PBEsol+DMFT gives CrTa2Te6 (C2/m) a largest lasting moment of a d shell in the paramagnet of 3.331 μB and a largest instantaneous moment of a d shell of 3.551 μB. PBEsol+DMFT predicts that Co6VGe (P4/mmm) ((001) plane strained biaxially by -1.5%, remaining dimensions unchanged) has a largest lasting moment of a d shell in the paramagnet of 0.726 μB, a largest instantaneous moment of a d shell of 1.836 μB and a mass enhancement of the quasiparticles of 1.697.